Calculated properties

gas-phase reaction Zn(iPr)2 + HF → Zn(iPr)F + C3H8
functional: transition-state theory on ωB97M(2)//PBE0-D3(BJ)
remark: not checked against measurements; the barrier from the reactants' complex may be much higher
log10 of the rate per molecule in s⁻¹ under 100 Pa of the co-reactant (200 °C): -1.2
log10 of the rate per molecule in s⁻¹ under 100 Pa of the co-reactant (300 °C): -0.5
log10 of the rate per molecule in s⁻¹ under 100 Pa of the co-reactant (400 °C): 0.0

the gas-phase reaction RuI3 + NH3 → RuI2(NH2) + HI
functional: transition-state theory on PBE0-D3(BJ)
remark: not checked against measurements; the saddle lies below the separated products; the products need a change of spin; the barrier from the reactants' complex may be much higher
log10 of the rate per molecule in s⁻¹ under 100 Pa of the co-reactant (200 °C): -5.5
log10 of the rate per molecule in s⁻¹ under 100 Pa of the co-reactant (300 °C): -3.9
log10 of the rate per molecule in s⁻¹ under 100 Pa of the co-reactant (400 °C): -2.8

gas-phase reaction GeEt4 + H2O → GeEt3(OH) + C2H6
functional: transition-state theory on CCSD(T)//PBE0-D3(BJ)
remark: not checked against measurements; the barrier from the reactants' complex may be much higher
log10 of the rate per molecule in s⁻¹ under 100 Pa of the co-reactant (200 °C): -21.9
log10 of the rate per molecule in s⁻¹ under 100 Pa of the co-reactant (300 °C): -17.5
log10 of the rate per molecule in s⁻¹ under 100 Pa of the co-reactant (400 °C): -14.4

gas-phase reaction Ga(NEtMe)3 + H2O → Ga(NEtMe)2(OH) + HNEtMe
functional: transition-state theory on r2SCAN-D4//PBE0-D3(BJ)
remark: not checked against measurements; the saddle lies below the separated products; the reactants first form a complex; the barrier from the reactants' complex may be much higher
log10 of the rate per molecule in s⁻¹ under 100 Pa of the co-reactant (200 °C): 5.7
log10 of the rate per molecule in s⁻¹ under 100 Pa of the co-reactant (300 °C): 5.0
log10 of the rate per molecule in s⁻¹ under 100 Pa of the co-reactant (400 °C): 4.5

gas-phase reaction PBr3 + NH3 → PBr2(NH2) + HBr
functional: transition-state theory on r2SCAN-D4//PBE0-D3(BJ)
remark: not checked against measurements; the barrier from the reactants' complex may be much higher
log10 of the rate per molecule in s⁻¹ under 100 Pa of the co-reactant (200 °C): 0.4
log10 of the rate per molecule in s⁻¹ under 100 Pa of the co-reactant (300 °C): 0.8
log10 of the rate per molecule in s⁻¹ under 100 Pa of the co-reactant (400 °C): 1.1

gas-phase reaction InCl3 + H2S → InCl2(SH) + HCl
functional: transition-state theory on r2SCAN-D4//PBE0-D3(BJ)
remark: not checked against measurements; the saddle lies below the separated products; the barrier from the reactants' complex may be much higher
log10 of the rate per molecule in s⁻¹ under 100 Pa of the co-reactant (200 °C): 4.6
log10 of the rate per molecule in s⁻¹ under 100 Pa of the co-reactant (300 °C): 4.3
log10 of the rate per molecule in s⁻¹ under 100 Pa of the co-reactant (400 °C): 4.1

gas-phase reaction Ga(tBu)3 + NH3 → Ga(tBu)2(NH2) + isobutane
functional: transition-state theory on ωB97M(2)//PBE0-D3(BJ)
remark: not checked against measurements; the barrier from the reactants' complex may be much higher
log10 of the rate per molecule in s⁻¹ under 100 Pa of the co-reactant (200 °C): -5.2
log10 of the rate per molecule in s⁻¹ under 100 Pa of the co-reactant (300 °C): -3.9
log10 of the rate per molecule in s⁻¹ under 100 Pa of the co-reactant (400 °C): -2.9

gas-phase reaction Zn(iPr)2 + NH3 → Zn(iPr)(NH2) + C3H8
functional: transition-state theory on CCSD(T)//PBE0-D3(BJ)
remark: not checked against measurements; the barrier from the reactants' complex may be much higher
log10 of the rate per molecule in s⁻¹ under 100 Pa of the co-reactant (200 °C): -9.6
log10 of the rate per molecule in s⁻¹ under 100 Pa of the co-reactant (300 °C): -7.5
log10 of the rate per molecule in s⁻¹ under 100 Pa of the co-reactant (400 °C): -6.0